First-principles data

When SrSiS$_3$ (space group P2$_1$/c, No. 14) is calculated with r²SCAN+rVV10, the number of electrons in occupied 3p states per Si atom is 2.2, the number of electrons in occupied 3p states per S atom is 4.9 and the barycentre of the filled part of the S 3p band referenced to the valence band edge E$_v$ is -1.90 eV.

We ran DFT (r2SCAN) on Ba2Mg5Zn3 (space group Ibam) and found that its number of electrons in occupied 5p states per Ba atom is 6.0, its barycentre of the filled part of the Ba 5p band referenced to the Fermi energy is -13.90 eV, its number of electrons in occupied 3d states per Zn atom is 10 and its barycentre of the filled part of the Zn 3d band referenced to the Fermi energy is -7.27 eV.

When BiTlI$_4$ (space group C2/c, No. 15) is calculated with r²SCAN+rVV10, the number of electrons in occupied 5p states per I atom is 5.2 and the barycentre of the filled part of the I 5p band referenced to the valence band edge E$_v$ is -1.69 eV.

When Rb3LaHo2Se6 (space group C2/m) is calculated with r²SCAN+rVV10, the number of electrons in occupied 4p states per Rb atom is 6.0, the barycentre of the filled part of the Rb 4p band referenced to the valence band edge E$_v$ is -10.38 eV, the number of electrons in occupied 5d states per La atom is 1.8, the number of electrons in occupied 4f states per La atom is 0.2, the barycentre of the filled part of the La 4f band referenced to the valence band edge E$_v$ is -0.82 eV and the number of electrons in occupied 5d states per Ho atom is 1.8.

When C9H15CoNO7P2 (space group Cc) is calculated with r²SCAN+rVV10, the number of electrons in occupied 2p states per C atom is 3.0, the barycentre of the filled part of the C 2p band referenced to the valence band edge E$_v$ is -5.62 eV, the number of electrons in occupied 3p states per P atom is 1.3, the barycentre of the filled part of the P 3p band referenced to the valence band edge E$_v$ is -6.94 eV, the number of electrons in occupied 2p states per O atom is 5.0 and the barycentre of the filled part of the O 2p band referenced to the valence band edge E$_v$ is -4.96 eV.

We ran DFT (r2SCAN) on Yb3BiRu4O14 (space group R-3m) and found that its number of electrons in occupied 5d states per Yb atom is 1.0, its barycentre of the filled part of the Yb 5d band referenced to the Fermi energy is -4.90 eV, its number of electrons in occupied 4f states per Yb atom is 13.3, its barycentre of the filled part of the Yb 4f band referenced to the Fermi energy is -1.82 eV, its number of electrons in occupied 6s states per Bi atom is 1.7 and its barycentre of the filled part of the Bi 6s band referenced to the Fermi energy is -9.00 eV.

We ran DFT (r2SCAN) on RuMn$_5$ (space group Cmmm, No. 65) and found that its number of electrons in occupied 3d states per Mn atom is 5.6, its barycentre of the filled part of the Mn 3d band referenced to the Fermi energy is -3.37 eV, its number of electrons in occupied 4d states per Ru atom is 7.7 and its barycentre of the filled part of the Ru 4d band referenced to the Fermi energy is -2.36 eV.

We ran DFT (r2SCAN) on AlPd$_4$Mn (space group Cmmm, No. 65) and found that its number of electrons in occupied 3d states per Mn atom is 5.4, its barycentre of the filled part of the Mn 3d band referenced to the Fermi energy is -3.19 eV, its number of electrons in occupied 4d states per Pd atom is 9.4, its barycentre of the filled part of the Pd 4d band referenced to the Fermi energy is -3.08 eV, its number of electrons in occupied 3p states per Al atom is 2.2 and its barycentre of the filled part of the Al 3p band referenced to the Fermi energy is -4.08 eV.

When Al$_3$Ga$_2$Ag (space group C2/m, No. 12) is calculated with DFT (r2SCAN), the number of electrons in occupied 4d states per Ag atom is 9.7, the barycentre of the filled part of the Ag 4d band referenced to the Fermi energy is -5.93 eV, the number of electrons in occupied 4s states per Ga atom is 1.2, the barycentre of the filled part of the Ga 4s band referenced to the Fermi energy is -5.89 eV, the number of electrons in occupied 4p states per Ga atom is 2.1 and the barycentre of the filled part of the Ga 4p band referenced to the Fermi energy is -4.44 eV.

We ran DFT (r2SCAN) on RhCoCr$_2$ (space group Pmmm, No. 47) and found that its number of electrons in occupied 3d states per Cr atom is 5.0, its barycentre of the filled part of the Cr 3d band referenced to the Fermi energy is -2.03 eV, its number of electrons in occupied 3d states per Co atom is 7.7, its barycentre of the filled part of the Co 3d band referenced to the Fermi energy is -2.51 eV, its number of electrons in occupied 4d states per Rh atom is 8.3 and its barycentre of the filled part of the Rh 4d band referenced to the Fermi energy is -2.87 eV.

We ran DFT (r2SCAN) on Pr$_3$Si$_2$S$_8$Br (space group C2/c, No. 15) and found that its number of electrons in occupied 5d states per Pr atom is 1.7, its number of electrons in occupied 3p states per Si atom is 2.2, its number of electrons in occupied 3p states per S atom is 4.7, its barycentre of the filled part of the S 3p band referenced to the valence band edge E$_v$ is -2.03 eV, its number of electrons in occupied 4p states per Br atom is 5.5 and its barycentre of the filled part of the Br 4p band referenced to the valence band edge E$_v$ is -1.52 eV.

We ran r²SCAN+rVV10 on RbKTe2 (space group P-62m) and found that its number of electrons in occupied 4p states per Rb atom is 6.0, its barycentre of the filled part of the Rb 4p band referenced to the valence band edge E$_v$ is -11.08 eV, its number of electrons in occupied 3p states per K atom is 6.0, its barycentre of the filled part of the K 3p band referenced to the valence band edge E$_v$ is -14.00 eV, its number of electrons in occupied 5s states per Te atom is 1.8 and its barycentre of the filled part of the Te 5s band referenced to the valence band edge E$_v$ is -10.18 eV.